Simulation summary

Calculations on Ga5PAs3Sb (space group Imm2, #44) with SevenNet-0 (machine-learned potential) yield a lowest optical phonon at the zone centre (negative if imaginary) of 45.15 cm⁻¹.
Calculations on the (10-11) surface of Ru4Ir (space group R-3m) (4.6 Å film) with BEEF-vdW yield a calculated band gap of 0.00 eV.
Calculations on the point defect Br_I in Cs2CaCl2I2 (space group I4/mmm, #139) (1 in 10) with TM yield a calculated widest gap near the Fermi level of 4.465 eV and a calculated gap between filled and empty levels of 4.465 eV.
With vdW-DF3-opt2, we obtain for ZrPtGa2 (space group Pnma) (remark: doubtful: it includes the strain energy of another functional's geometry) an energy of formation of -0.77 eV per atom.